According to r2SCAN on HSE06 geometries, the Hf–O complex (Hf_Zr–O_i) in monoclinic zirconium(IV) oxide (space group P2_1/c) (charge -1, spin 1/2, about C1 symmetry, nucleus: Zr with 8 O at 2.07 to 2.36 Å, 2.21 Å from the atom with the most spin) (remark: this charge is never the stable one) has an e²qQ/h (⁹¹Zr) of 15.4 MHz and a Voronoi spin population of the atom of -0.013 electrons.